Calculated properties

Calculations on electron carriers in Hg₂CdO₆S (P-1) with HSE06 with spin–orbit coupling yield a S (300 K, doping 1e+18 cm⁻³) of -404 μV/K, a S (300 K, doping 1e+19 cm⁻³) of -213 μV/K and a S (300 K, doping 1e+20 cm⁻³) of -69 μV/K.